Calculated properties

When Ni2AuAg (Fm-3m) is calculated with GAM, the bulk modulus B<sub>0</sub> is 107 GPa.

We ran optB88-vdW on VIr2Rh (P4/mmm) (-1% biaxial strain in the (110) plane) and found that its density of states N(E) averaged over approximately E<sub>F</sub> ± 0.2 eV is 0.560 states/eV per atom, its Fermi-surface average of v<sub>F</sub> is 4.887 10⁵ m/s, its energy difference ΔE with respect to the unstrained lattice is 5.860 meV per atom and its mean in-plane normal stress in the tension-positive convention is -6.856 GPa.